Formula  Space group  Case  Method  Result
PbSi$_{5}$Ge$_{6}$  #156  ε_[0001] = +3%, uniaxial  DFT (PBE)  density of states within about 0.4 eV of the Fermi level 0.181 states/eV per atom; energy relative to the unstrained cell 6.319 meV/atom; uniaxial stress, positive in tension 2.346 GPa
FeGa$_{13}$  #12  -  DFT (PBEsol)  density of states within about 0.4 eV of the Fermi level 0.416 states/eV per atom
CoAlNi  #156  -  revPBE  density of states within about 0.4 eV of the Fermi level 1.006 states/eV per atom; largest spin moment on one atom 1.081 μB
Ta$_{3}$CrO$_{8}$  #71  constrained to the V$_{3}$CrO$_{8}$ lattice  DFT-LDA  density of states within about 0.4 eV of the Fermi level 0.267 states/eV per atom; spin polarisation near the Fermi level -46.39 %; largest spin moment on one atom 2.174 μB
Mo$_{3}$AlC$_{2}$ MAX phase  -  under biaxial strain of +2.4% in the (0001) plane, other dimensions fixed  r²SCAN+rVV10  density of states within about 0.4 eV of the Fermi level 0.721 states/eV per atom
Pt3Ni4  Cm  spins ferromagnetic  DFT (r2SCAN)  density of states within about 0.4 eV of the Fermi level 1.103 states/eV per atom; spin polarisation near the Fermi level -66.63 %; largest spin moment on one atom 0.944 μB
NbAs$_{2}$  #205  -  DFT (PBE)  density of states within about 0.4 eV of the Fermi level 1.168 states/eV per atom
W$_{3}$TaSi$_{8}$  #10  -  DFT (r2SCAN)  density of states within about 0.4 eV of the Fermi level 0.214 states/eV per atom